{"formula": "reduced-density amorphous InGaZnO4 (ρ = 4.75 g cm⁻³)", "case": "In atom (bonded to 6 O; 2.71 Å from the defect) at an O vacancy holding two H (charge +2; as one H on metal and a hydroxyl; the missing O was bonded to 1 In, 1 Ga and 1 Zn; nearest metals Ga at 1.8 Å, In at 2.1 Å, Zn at 2.6 Å, Ga at 3.1 Å and Zn at 3.8 Å)", "xc": "r2SCAN meta-GGA", "remark": "not checked against measurements; a learned potential made the glass; without the cell's charged background, about 0.2 eV higher per unit of positive charge; with the core hole its sign may differ", "initial-state In 1s binding-energy shift (relative to its element's mean in the defect-free film) [eV]": 0.00, "initial-state In 1s binding-energy shift (relative to the same atom without the defect) [eV]": 0.20}